r2SCAN run on MoCu2Al6 (space group No. 164), Cu_Mo[0] defect, cell size N_atoms = 36 finished: density of states within about 0.4 eV of the Fermi level = 0.362 states/eV per atom